Computed values

Compound & Space group & Functional & Remark & Energy of the lowest plasmon for the best-conducting or the mean polarisation [eV] \\
\hline
Li$_2$RhSi & F$\bar{4}$3m & r2SCAN, for the best-conducting or the mean polarisation & above a zero of ε1 at 4.45 eV that is too damped to count & 17.67 \\
BaNi$_2$Si$_2$ & Cmcm & r2SCAN, for the best-conducting or the mean polarisation & - & 11.52 \\
Sr$_2$Pd & Pnma & r2SCAN, for the best-conducting or the mean polarisation & - & 6.33 \\
YAu2 & I4/mmm & r2SCAN, for the best-conducting or the mean polarisation & - & 10.89 \\